First-principles data

With harmonic transition-state theory on rev-vdW-DF2, we obtain for the reaction Al(hfac)Cl2* → Al(hfac)Cl* + Cl* on Al-terminated θ-CuAl2(001) (hfac: hexafluoroacetylacetonate) (remark: this method missed its lab check on barriers) a log10 k_fwd (s⁻¹) at 200 °C of 8.8, a log10 k_fwd (s⁻¹) at 300 °C of 9.5, a log10 k_fwd (s⁻¹) at 400 °C of 10.0, a log₁₀(k_−1/s⁻¹), reverse step, per site with θ = 1 for each reacting adsorbate, T = 300 °C of 7.4 and a log10 of the reaction probability per incident gas molecule at 300 °C of 0.0.
Calculations on the reaction Al(CH3)3* + CuCl* → Al(CH3)3Cl* + Cu* on Cu(111) with harmonic transition-state theory on rev-vdW-DF2 (remark: this method missed its lab check on barriers; the path may rise further; a lower minimum lies just before the saddle; only an estimate, as no saddle converged) yield a log10 of the forward rate constant in s⁻¹ at 200 °C, per site at unit coverages of 10.6, a log10 of the forward rate constant in s⁻¹ at 300 °C, per site at unit coverages of 11.1 and a log10 of the forward rate constant in s⁻¹ at 400 °C, per site at unit coverages of 11.5.
With harmonic transition-state theory on rev-vdW-DF2, we obtain for SiH3SiH dissociation into SiH3 and SiH on the Si-terminated (011) surface of MnP-type RhSi (lattice axes b < a < c) (remark: this method missed its lab check on barriers) a log10 k_fwd (s⁻¹) at 200 °C of 6.8, a log10 k_fwd (s⁻¹) at 300 °C of 7.9, a log10 k_fwd (s⁻¹) at 400 °C of 8.6 and a log₁₀(k_−1/s⁻¹), reverse step, per site with θ = 1 for each reacting adsorbate, T = 300 °C of 4.2.
Calculations on (CH3)3CN* → CH3C(CH3)CH3* + N* on the Si-terminated tetragonal WSi2(112) surface with harmonic transition-state theory on r²SCAN+rVV10//rev-vdW-DF2 (remark: the same calculation in rev-vdW-DF2 missed its lab check on barriers; the saddle is mainly another motion than the bond's breaking) yield a log10 k_fwd (s⁻¹) at 200 °C of -0.4, a log10 k_fwd (s⁻¹) at 300 °C of 2.3, a log10 k_fwd (s⁻¹) at 400 °C of 4.1 and a log₁₀(k_−1/s⁻¹), reverse step, per site with θ = 1 for each reacting adsorbate, T = 300 °C of -4.9.
Calculations on Al(CH3)I2* → AlI2* + CH3* on Mo(111) with harmonic transition-state theory on RPBE//rev-vdW-DF2 yield a log10 k_fwd (s⁻¹) at 200 °C of 6.4, a log10 k_fwd (s⁻¹) at 300 °C of 7.5, a log10 k_fwd (s⁻¹) at 400 °C of 8.2, a log₁₀(k_−1/s⁻¹), reverse step, per site with θ = 1 for each reacting adsorbate, T = 300 °C of 7.8 and a log10 of the reaction probability per incident gas molecule at 300 °C of 0.0.
With harmonic transition-state theory on rev-vdW-DF2, we obtain for the reaction Ir(C2H5)Cl2* + H* → IrCl2* + C2H6* on the Ir(111) surface (remark: this method missed its lab check on barriers) a log10 of the forward rate constant in s⁻¹ at 200 °C, per site at unit coverages of 5.6, a log10 of the forward rate constant in s⁻¹ at 300 °C, per site at unit coverages of 6.9 and a log10 of the forward rate constant in s⁻¹ at 400 °C, per site at unit coverages of 7.8.
With harmonic transition-state theory on optB88-vdW//rev-vdW-DF2, we obtain for the reaction AlBr2I* → AlBrI* + Br* on Al-terminated Al3Ti(110) (remark: the same calculation in rev-vdW-DF2 missed its lab check on barriers) a log10 k_fwd (s⁻¹) at 200 °C of 11.5, a log10 k_fwd (s⁻¹) at 300 °C of 11.7, a log10 k_fwd (s⁻¹) at 400 °C of 11.8, a log₁₀(k_−1/s⁻¹), reverse step, per site with θ = 1 for each reacting adsorbate, T = 300 °C of 11.9 and a log10 of the reaction probability per incident gas molecule at 300 °C of 0.0.
Calculations on the reaction Al(Me-amd)(CH3)* → Al(Me-amd)* + CH3* on Ru(0001) (Me-amd: N,N'-dimethylacetamidinate) with harmonic transition-state theory on rev-vdW-DF2 (remark: this method missed its lab check on barriers; no saddle, as the path falls straight to the products) yield a log10 k_fwd (s⁻¹) at 200 °C of 10.0, a log10 k_fwd (s⁻¹) at 300 °C of 10.8, a log10 k_fwd (s⁻¹) at 400 °C of 11.4 and a log₁₀(k_−1/s⁻¹), reverse step, per site with θ = 1 for each reacting adsorbate, T = 300 °C of 12.3.
With harmonic transition-state theory on rev-vdW-DF2, we obtain for the loss of one Cl atom from adsorbed BHCl2 to the Rh(211) surface, leaving BHCl* and Cl* (remark: this method missed its lab check on barriers) a log10 k_fwd (s⁻¹) at 200 °C of 11.3, a log10 k_fwd (s⁻¹) at 300 °C of 11.6, a log10 k_fwd (s⁻¹) at 400 °C of 11.8, a log₁₀(k_−1/s⁻¹), reverse step, per site with θ = 1 for each reacting adsorbate, T = 300 °C of 2.2 and a log10 of the reaction probability per incident gas molecule at 300 °C of 0.0.
With harmonic transition-state theory on RPBE//rev-vdW-DF2, we obtain for the reaction CH2NH* → CH2* + NH* on Si-terminated CoSi2(111) (remark: the barrier may be too low, as DFT didn't follow the whole path) a log10 k_fwd (s⁻¹) at 200 °C of 2.3, a log10 k_fwd (s⁻¹) at 300 °C of 4.3, a log10 k_fwd (s⁻¹) at 400 °C of 5.7, a log₁₀(k_−1/s⁻¹), reverse step, per site with θ = 1 for each reacting adsorbate, T = 300 °C of 5.6 and a log10 of the reaction probability per incident gas molecule at 300 °C of -6.6.
With harmonic transition-state theory on RPBE//rev-vdW-DF2, we obtain for the elementary step star-C4(ads) → CCC(ads) + C(ads) on the Si termination of NbSi2(10-12) (star-C4: three bare carbon atoms around a fourth) (remark: the surface itself rearranges) a log10 k_fwd (s⁻¹) at 200 °C of 4.0, a log10 k_fwd (s⁻¹) at 300 °C of 5.7 and a log10 k_fwd (s⁻¹) at 400 °C of 6.9.
Calculations on the reaction Ir(acac)(CO)* → Ir(acac)* + CO* on Si-terminated IrSi(011) (axes b < a < c) (acac: acetylacetonate) with harmonic transition-state theory on r²SCAN+rVV10//rev-vdW-DF2 (remark: the same calculation in rev-vdW-DF2 missed its lab check on barriers; the barrier may be far too high, as the path may not begin at the reactant's lowest pose) yield a log10 k_fwd (s⁻¹) at 200 °C of -9.0, a log10 k_fwd (s⁻¹) at 300 °C of -4.9, a log10 k_fwd (s⁻¹) at 400 °C of -2.0 and a log₁₀(k_−1/s⁻¹), reverse step, per site with θ = 1 for each reacting adsorbate, T = 300 °C of 5.5.
With harmonic transition-state theory on RPBE//rev-vdW-DF2, we obtain for the reaction CH3CH(CH3)NCHCHNC(CH2)CH3* → CH3CH(CH3)NCHCHNC(CH)CH3* + H* on Al/Ni-terminated NiAl(110) a log10 k_fwd (s⁻¹) at 200 °C of 7.8, a log10 k_fwd (s⁻¹) at 300 °C of 8.7, a log10 k_fwd (s⁻¹) at 400 °C of 9.4, a log₁₀(k_−1/s⁻¹), reverse step, per site with θ = 1 for each reacting adsorbate, T = 300 °C of 8.0 and a log10 of the reaction probability per incident gas molecule at 300 °C of -12.1.
Calculations on the reaction Ti(NH)Br* + H* → Ti(NH)* + HBr* on N/Ti-terminated TiN(100) with harmonic transition-state theory on rev-vdW-DF2 (remark: this method missed its lab check on barriers; freeing the products takes more than this barrier; only an estimate, as no saddle converged; a reactant or product has no intact minimum) yield a log10 of the forward rate constant in s⁻¹ at 200 °C, per site at unit coverages of -14.7, a log10 of the forward rate constant in s⁻¹ at 300 °C, per site at unit coverages of -9.7 and a log10 of the forward rate constant in s⁻¹ at 400 °C, per site at unit coverages of -6.1.
With harmonic transition-state theory on optB88-vdW//rev-vdW-DF2, we obtain for the surface step Al(C2H5)3F* + RhF5* → Al(C2H5)2F* + Rh(C2H5)F5* on the Al/Rh-terminated (110) face of RhAl (remark: the same calculation in rev-vdW-DF2 missed its lab check on barriers; a bond is so stretched that an adsorbate may be little more than its pieces; the barrier may be far too high, as the path may not begin at the reactant's lowest pose; the path may not begin at the reactant's pose; only an estimate, as no saddle converged; a reactant or product has no intact minimum) a log10 of the forward rate constant in s⁻¹ at 200 °C, per site at unit coverages of -5.7, a log10 of the forward rate constant in s⁻¹ at 300 °C, per site at unit coverages of -2.4 and a log10 of the forward rate constant in s⁻¹ at 400 °C, per site at unit coverages of -0.1.
Calculations on the reaction cyclo[C(CH2CH3)(SiI3)CHCHCHCH]* → cyclo[C(CH2CH3)(SiI2)CHCHCHCH]* + I* on Si-terminated NiSi2(111) with harmonic transition-state theory on optB88-vdW//rev-vdW-DF2 (remark: the same calculation in rev-vdW-DF2 missed its lab check on barriers; the barrier may be too low, as DFT didn't follow the whole path) yield a log10 k_fwd (s⁻¹) at 200 °C of 5.0, a log10 k_fwd (s⁻¹) at 300 °C of 6.4, a log10 k_fwd (s⁻¹) at 400 °C of 7.4, a log₁₀(k_−1/s⁻¹), reverse step, per site with θ = 1 for each reacting adsorbate, T = 300 °C of -3.6 and a log10 of the reaction probability per incident gas molecule at 300 °C of -3.2.
Calculations on the reaction TiCl4* + Si* → TiCl3* + SiCl* on Si-terminated C49-TiSi2(021) (axes a < c < b) with harmonic transition-state theory on rev-vdW-DF2 (remark: this method missed its lab check on barriers; the barrier may be too low, as DFT didn't follow the whole path; DFT didn't follow the whole path) yield a log10 of the forward rate constant in s⁻¹ at 200 °C, per site at unit coverages of 8.7, a log10 of the forward rate constant in s⁻¹ at 300 °C, per site at unit coverages of 9.2 and a log10 of the forward rate constant in s⁻¹ at 400 °C, per site at unit coverages of 9.5.
Calculations on the reaction Mo(Cp)* → Mo* + (Cp)* on Si-terminated tetragonal MoSi2(112) with harmonic transition-state theory on r²SCAN+rVV10//rev-vdW-DF2 (remark: the same calculation in rev-vdW-DF2 missed its lab check on barriers; a much lower path may exist) yield a log10 k_fwd (s⁻¹) at 200 °C of -20.1, a log10 k_fwd (s⁻¹) at 300 °C of -14.2 and a log10 k_fwd (s⁻¹) at 400 °C of -10.1.
With harmonic transition-state theory on r²SCAN+rVV10//rev-vdW-DF2, we obtain for the reaction WCl3* → WCl2* + Cl* on W(110) (remark: the same calculation in rev-vdW-DF2 missed its lab check on barriers; the barrier may be far too high, as the path may not begin at the reactant's lowest pose; further bonds break past the saddle) a log10 k_fwd (s⁻¹) at 200 °C of 7.8, a log10 k_fwd (s⁻¹) at 300 °C of 8.7, a log10 k_fwd (s⁻¹) at 400 °C of 9.3 and a log₁₀(k_−1/s⁻¹), reverse step, per site with θ = 1 for each reacting adsorbate, T = 300 °C of 0.1.
Calculations on the reaction Ta(N(CH3)2)5* → Ta(CH3NCH2)(N(CH3)2)4* + H* on N-terminated ε-TaN(10-11) with harmonic transition-state theory on r²SCAN+rVV10//rev-vdW-DF2 (remark: the same calculation in rev-vdW-DF2 missed its lab check on barriers) yield a log10 k_fwd (s⁻¹) at 200 °C of 10.7, a log10 k_fwd (s⁻¹) at 300 °C of 11.1, a log10 k_fwd (s⁻¹) at 400 °C of 11.3, a log₁₀(k_−1/s⁻¹), reverse step, per site with θ = 1 for each reacting adsorbate, T = 300 °C of -3.2 and a log10 of the reaction probability per incident gas molecule at 300 °C of 0.0.
Calculations on the CH3CH(CH3)NCHCNC(CH2)CH3* → CH3CH(CH2)NCHCNC(CH2)CH3* + H* step on the Ni-terminated δ-Ni2Si(100) slab (axes b < a < c) with harmonic transition-state theory on r²SCAN+rVV10//rev-vdW-DF2 (remark: the same calculation in rev-vdW-DF2 missed its lab check on barriers) yield a log10 k_fwd (s⁻¹) at 200 °C of 4.7, a log10 k_fwd (s⁻¹) at 300 °C of 5.9, a log10 k_fwd (s⁻¹) at 400 °C of 6.7 and a log₁₀(k_−1/s⁻¹), reverse step, per site with θ = 1 for each reacting adsorbate, T = 300 °C of 9.0.
With harmonic transition-state theory on r²SCAN+rVV10//rev-vdW-DF2, we obtain for loss of one H atom from adsorbed SiH3I to the surface, forming SiH2I* and H*, on Si-terminated Mo3Si(110) (remark: the same calculation in rev-vdW-DF2 missed its lab check on barriers; it probably has a faster way to split) a log10 k_fwd (s⁻¹) at 200 °C of 9.1, a log10 k_fwd (s⁻¹) at 300 °C of 10.0, a log10 k_fwd (s⁻¹) at 400 °C of 10.6 and a log10 of the reaction probability per incident gas molecule at 300 °C of 0.0.
With harmonic transition-state theory on r²SCAN+rVV10//rev-vdW-DF2, we obtain for CH2CNC* → CH2C* + CN* on Ni(111) (remark: the same calculation in rev-vdW-DF2 missed its lab check on barriers) a log10 k_fwd (s⁻¹) at 200 °C of 9.4, a log10 k_fwd (s⁻¹) at 300 °C of 10.2, a log10 k_fwd (s⁻¹) at 400 °C of 10.7 and a log₁₀(k_−1/s⁻¹), reverse step, per site with θ = 1 for each reacting adsorbate, T = 300 °C of 2.6.
Calculations on loss of one Cl atom from adsorbed Al(CH3)2ClF to the surface, forming Al(CH3)2F* and Cl*, on Al-terminated Al3Ta(110) with harmonic transition-state theory on rev-vdW-DF2 (remark: this method missed its lab check on barriers) yield a log10 k_fwd (s⁻¹) at 200 °C of 6.1, a log10 k_fwd (s⁻¹) at 300 °C of 7.3, a log10 k_fwd (s⁻¹) at 400 °C of 8.1 and a log₁₀(k_−1/s⁻¹), reverse step, per site with θ = 1 for each reacting adsorbate, T = 300 °C of 8.4.